First-principles data

| Crystal | Space group | Case | Theory | Result |
|---|---|---|---|---|
| L12 Rh3Nb | - | -1.5% biaxial strain in the (110) plane | r²SCAN-L | density of states within about 0.2 eV of the Fermi level 0.579 states/eV per atom; mean Fermi velocity 5.132 10⁵ m/s; energy relative to the unstrained cell 11.80 meV/atom; mean in-plane stress, positive in tension -8.394 GPa |
| AuNb3 | Pm-3n | +0.5% biaxial strain in the (110) plane | r²SCAN+SOC | density of states within about 0.2 eV of the Fermi level 1.396 states/eV per atom; energy relative to the unstrained cell 0.747 meV/atom; mean in-plane stress, positive in tension 1.329 GPa |